DFT results

* Cs2AgCuBr3Cl3 [Fmm2]: PBEsol reflectance at 589 nm 14.24 %, real refractive index (589 nm) 1.410, imaginary refractive index (589 nm) 0.877, real refractive index (193 nm) 2.194, imaginary refractive index (193 nm) 0.595
* BaSrTaNbO6 [F-43m]: r²SCAN+rVV10 reflectance at 589 nm 27.28 %, real refractive index (589 nm) 0.481, imaginary refractive index (589 nm) 0.673, real refractive index (193 nm) 2.534, imaginary refractive index (193 nm) 0.997